DFT results

Experimentally, Mg (P63/mmc) has a shear modulus of 16.5 GPa (298 K) and a Young's modulus of 45 GPa (soft). Calculations on Mg [Fm-3m] with DFT (r2SCAN) yield a near-Fermi-level density of states (DOS, window half-width ≈ 0.2 eV) of 0.432 states/eV per atom, an average vF of 11.77 10⁵ m/s, a Hill shear modulus of 16.12 GPa, an aggregate Young's modulus Y (VRH) of 42.55 GPa, a C11 of 47.87 GPa and a C12 of 35.19 GPa.

Calculations on the hafnium zirconium nitride HfZrN2 [No. 187] (uniaxial strain ∥ [0001]: +1.2%) with DFT (PBE) yield a near-Fermi-level density of states (DOS, window half-width ≈ 0.2 eV) of 0.299 states/eV per atom, an E_strain of 2.521 meV/atom and a tension-positive uniaxial stress of 5.831 GPa.